DFT results

crystal; symmetry; system; method; remark; result
orthorhombic LiCaGe2; Pnma; r2SCAN structure, axes b < a < c; LAK; -; "(ρ₀λ)_a, constant mean free path 38.2 ×10⁻¹⁶ Ω m²; ρ₀λ product along b (constant mean free path approximation) 17.9 ×10⁻¹⁶ Ω m²; c-axis ρ₀λ figure of merit in the constant-mean-free-path approximation 50.5 ×10⁻¹⁶ Ω m²; resistivity times electron mean free path (same λ for all states, from the directional mean of the conductivity) 29.4 ×10⁻¹⁶ Ω m²"
tetragonal Pt5AgSi; P4/mmm; -; RPBE; not checked against measurements; "(ρ₀λ)_a, constant mean free path 8.60 ×10⁻¹⁶ Ω m²; c-axis ρ₀λ figure of merit in the constant-mean-free-path approximation 8.60 ×10⁻¹⁶ Ω m²; ρλ averaged over directions at constant λ 8.60 ×10⁻¹⁶ Ω m²"
hexagonal Mg3Au; P63/mmc; r2SCAN structure; DFT-r2SCAN; -; "(ρ₀λ)_a, constant mean free path 13.1 ×10⁻¹⁶ Ω m²; c-axis ρ₀λ figure of merit in the constant-mean-free-path approximation 20.0 ×10⁻¹⁶ Ω m²; resistivity times electron mean free path (same λ for all states, from the directional mean of the conductivity) 14.8 ×10⁻¹⁶ Ω m²"
orthorhombic La2Zn5Pb; Cmcm; r2SCAN structure, axes a < c < b; r2SCAN + spin-orbit coupling; -; "(ρ₀λ)_a, constant mean free path 16.3 ×10⁻¹⁶ Ω m²; ρ₀λ product along b (constant mean free path approximation) 54.9 ×10⁻¹⁶ Ω m²; c-axis ρ₀λ figure of merit in the constant-mean-free-path approximation 33.8 ×10⁻¹⁶ Ω m²; resistivity times electron mean free path (same λ for all states, from the directional mean of the conductivity) 27.5 ×10⁻¹⁶ Ω m²"
trigonal Ni2Ga3; P-3m1; -; DFT-HSE06; not checked against measurements; "(ρ₀λ)_a, constant mean free path 11.2 ×10⁻¹⁶ Ω m²; c-axis ρ₀λ figure of merit in the constant-mean-free-path approximation 17.0 ×10⁻¹⁶ Ω m²; ρλ averaged over directions at constant λ 12.6 ×10⁻¹⁶ Ω m²"
A15 Mo3Ge; Pm-3n; -; r2SCAN + spin-orbit coupling; not checked against measurements; product of bulk resistivity and electron mean free path, ρ₀λ, for constant mean free path 9.55 ×10⁻¹⁶ Ω m²
monoclinic CoGe; -; r2SCAN structure, axes b < c < a; DFT-r2SCAN; -; resistivity times electron mean free path (same λ for all states, from the directional mean of the conductivity) 12.0 ×10⁻¹⁶ Ω m²
L12 TiRh3; -; r2SCAN structure; DFT-HSE06; -; product of bulk resistivity and electron mean free path, ρ₀λ, for constant mean free path 7.84 ×10⁻¹⁶ Ω m²
tetragonal Pd5AlI2; I4/mmm; r2SCAN structure; DFT-r2SCAN; without dispersion, so weakly bound layers or chains may lie too far apart; "(ρ₀λ)_a, constant mean free path 30.1 ×10⁻¹⁶ Ω m²; c-axis ρ₀λ figure of merit in the constant-mean-free-path approximation 223 ×10⁻¹⁶ Ω m²; resistivity times electron mean free path (same λ for all states, from the directional mean of the conductivity) 42.3 ×10⁻¹⁶ Ω m²"
Nb2AlC MAX phase; P63/mmc; -; DFT-PBEsol; not checked against measurements; "(ρ₀λ)_a, constant mean free path 10.0 ×10⁻¹⁶ Ω m²; c-axis ρ₀λ figure of merit in the constant-mean-free-path approximation 36.9 ×10⁻¹⁶ Ω m²; ρλ averaged over directions at constant λ 13.2 ×10⁻¹⁶ Ω m²"
Heusler AgAuZn2; -; -; DFT-r2SCAN; not checked against measurements; product of bulk resistivity and electron mean free path, ρ₀λ, for constant mean free path 8.53 ×10⁻¹⁶ Ω m²
tetragonal LaZn2Al2; I4/mmm; r2SCAN structure; DFT-PBEsol; -; "(ρ₀λ)_a, constant mean free path 15.6 ×10⁻¹⁶ Ω m²; c-axis ρ₀λ figure of merit in the constant-mean-free-path approximation 23.5 ×10⁻¹⁶ Ω m²; resistivity times electron mean free path (same λ for all states, from the directional mean of the conductivity) 17.5 ×10⁻¹⁶ Ω m²"
NiPdTe; Pnma; r2SCAN structure, axes b < c < a; DFT-r2SCAN; -; "(ρ₀λ)_a, constant mean free path 22.2 ×10⁻¹⁶ Ω m²; ρ₀λ product along b (constant mean free path approximation) 12.1 ×10⁻¹⁶ Ω m²; c-axis ρ₀λ figure of merit in the constant-mean-free-path approximation 18.8 ×10⁻¹⁶ Ω m²; resistivity times electron mean free path (same λ for all states, from the directional mean of the conductivity) 16.6 ×10⁻¹⁶ Ω m²"
orthorhombic NaPd3H2; Cmmm; r2SCAN structure, axes c < a < b; r2SCAN + spin-orbit coupling; -; "(ρ₀λ)_a, constant mean free path 24.5 ×10⁻¹⁶ Ω m²; ρ₀λ product along b (constant mean free path approximation) 18.6 ×10⁻¹⁶ Ω m²; c-axis ρ₀λ figure of merit in the constant-mean-free-path approximation 10.4 ×10⁻¹⁶ Ω m²; resistivity times electron mean free path (same λ for all states, from the directional mean of the conductivity) 15.7 ×10⁻¹⁶ Ω m²"
BaAu; Pnma; r2SCAN structure, axes b < c < a; DFT-r2SCAN; -; "(ρ₀λ)_a, constant mean free path 29.4 ×10⁻¹⁶ Ω m²; ρ₀λ product along b (constant mean free path approximation) 20.5 ×10⁻¹⁶ Ω m²; c-axis ρ₀λ figure of merit in the constant-mean-free-path approximation 29.2 ×10⁻¹⁶ Ω m²; resistivity times electron mean free path (same λ for all states, from the directional mean of the conductivity) 25.6 ×10⁻¹⁶ Ω m²"
orthorhombic MoCoB; Pnma; r2SCAN structure, axes b < a < c; LAK; -; "(ρ₀λ)_a, constant mean free path 46.2 ×10⁻¹⁶ Ω m²; ρ₀λ product along b (constant mean free path approximation) 26.7 ×10⁻¹⁶ Ω m²; c-axis ρ₀λ figure of merit in the constant-mean-free-path approximation 40.6 ×10⁻¹⁶ Ω m²; resistivity times electron mean free path (same λ for all states, from the directional mean of the conductivity) 35.8 ×10⁻¹⁶ Ω m²"
Heusler Pd2ZrAl; Fm-3m; r2SCAN structure; DFT-PBEsol; the lattice has imaginary phonons at 295 K in one or more functionals; product of bulk resistivity and electron mean free path, ρ₀λ, for constant mean free path 11.0 ×10⁻¹⁶ Ω m²
LaRh3Si2; P6/mmm; -; DFT-r2SCAN; "not checked against measurements; the lattice has imaginary phonons at 295 K in one or more functionals"; "(ρ₀λ)_a, constant mean free path 41.4 ×10⁻¹⁶ Ω m²; c-axis ρ₀λ figure of merit in the constant-mean-free-path approximation 8.29 ×10⁻¹⁶ Ω m²; ρλ averaged over directions at constant λ 17.8 ×10⁻¹⁶ Ω m²"
tetragonal LaIrAs; I41md; r2SCAN structure; DFT-HSE06; -; "(ρ₀λ)_a, constant mean free path 19.1 ×10⁻¹⁶ Ω m²; c-axis ρ₀λ figure of merit in the constant-mean-free-path approximation 31.5 ×10⁻¹⁶ Ω m²; resistivity times electron mean free path (same λ for all states, from the directional mean of the conductivity) 22.0 ×10⁻¹⁶ Ω m²"
SrNb4O6; P4/mmm; r2SCAN structure; DFT-r2SCAN; -; "(ρ₀λ)_a, constant mean free path 17.7 ×10⁻¹⁶ Ω m²; c-axis ρ₀λ figure of merit in the constant-mean-free-path approximation 475 ×10⁻¹⁶ Ω m²; resistivity times electron mean free path (same λ for all states, from the directional mean of the conductivity) 26.1 ×10⁻¹⁶ Ω m²"
tetragonal ZrGeSb; P4/nmm; r2SCAN structure; DFT-HSE06; -; "(ρ₀λ)_a, constant mean free path 13.7 ×10⁻¹⁶ Ω m²; c-axis ρ₀λ figure of merit in the constant-mean-free-path approximation 63.7 ×10⁻¹⁶ Ω m²; resistivity times electron mean free path (same λ for all states, from the directional mean of the conductivity) 18.5 ×10⁻¹⁶ Ω m²"
hexagonal Ti3AlC2; P63/mmc; -; TASK; not checked against measurements; "(ρ₀λ)_a, constant mean free path 15.0 ×10⁻¹⁶ Ω m²; c-axis ρ₀λ figure of merit in the constant-mean-free-path approximation 68.4 ×10⁻¹⁶ Ω m²; ρλ averaged over directions at constant λ 20.3 ×10⁻¹⁶ Ω m²"
monoclinic Ca6Cu2Sn7; C2/m; r2SCAN structure, axes b < c < a; LAK; -; resistivity times electron mean free path (same λ for all states, from the directional mean of the conductivity) 29.8 ×10⁻¹⁶ Ω m²
hexagonal ZrOsGe; P-62m; r2SCAN structure; r2SCAN + spin-orbit coupling; -; "(ρ₀λ)_a, constant mean free path 38.5 ×10⁻¹⁶ Ω m²; c-axis ρ₀λ figure of merit in the constant-mean-free-path approximation 7.40 ×10⁻¹⁶ Ω m²; resistivity times electron mean free path (same λ for all states, from the directional mean of the conductivity) 16.0 ×10⁻¹⁶ Ω m²"